DFT results

Compound	Space group	Case	Theory	Remark	Result
Ti2TaVGe2	P-4m2	-	PET-MAD-S 1.6 (machine-learned potential)	doubtful: the cell is unstable against strain in DFT	elastic constant C11 148.0 GPa; elastic constant C12 182.1 GPa; elastic constant C13 68.17 GPa; elastic constant C33 324.6 GPa; elastic constant C44 62.33 GPa
Na2InGaH4	Amm2	-	QSGW	-	computed smallest direct gap 2.367 eV
orthorhombic CsIn2	Imma	-	r2SCAN	-	volume 36.7 Å³/atom
tetragonal GaB2N2P	I-4m2	pressure: 6 GPa	r2SCAN	without LO-TO splitting	highest zone-center phonon frequency 965 cm-1
trigonal Ba3SnTi2O9	P-3m1	-	r2SCAN	doubtful	mean electron effective mass 1.43 m_e
monoclinic InAl3N3As	Pm	-	r2SCAN	without LO-TO splitting	highest zone-center phonon frequency 724 cm-1
trigonal BaMgCu2P2	P-3m1	biaxially strained by +1% in the (11-20) plane, cell otherwise fixed	HSE06	-	energy relative to the unstrained cell 1.989 meV/atom; mean in-plane stress, positive in tension 1.656 GPa
trigonal InGaTe	P3m1	+1% [0001] uniaxial strain	r2SCAN+SOC	-	volume 27.5 Å³/atom